Simulation summary

Ti4FeCu3 (P4/mmm); r²SCAN (remark: doubtful); E_form -0.12 eV per atom
NaCu2VS4 (P-42m), on the lattice of NaCu2VSe4; r²SCAN; calculated band gap 1.05 eV
SnGe3P4 (R-3m); DFT-LDA (remark: doubtful: it includes the strain energy of another functional's geometry); total energy with respect to the C2/m-ordered phase 5.058 meV per atom
Sn8TeS7 (Cm, no. 8); r2SCAN+rVV10; calculated Eg (direct) 1.066 eV
C7H4I2Se (P21/m); rVV10; E_form 0.12 eV per atom
C4H12F4O2Se2Sn2 (P-1), +1.2% uniaxial strain along [100]; PBEsol+D3(BJ) (remark: doubtful: the cell may not be fully relaxed); me* 1.43 m0
Fe13Ge3 (Pm-3m, no. 221), biaxially strained by +0.75% in the (001) plane; PBEsol+DMFT; maximum long-time d-shell magnetic moment in the paramagnetic phase 2.310 Bohr magnetons; maximum equal-time d-shell moment 2.573 Bohr magnetons
Cu2ZnGeS4 (Ama2), -1% biaxial strain in the (001) plane; HSE; energy at which optical absorption first reaches 10 per micrometre 2.865 eV; spectral reflectance at 589 nm 21.38 %; refractive index at 589 nm 2.717; extinction coefficient k at 589 nm 0.091; refractive index at 193 nm 2.576; extinction coefficient k at 193 nm 1.325 [observed: unstrained Cu2ZnGeS4 (phase not stated): refractive index 2.65 (at 886 nm, at photon energy 1.4 eV)]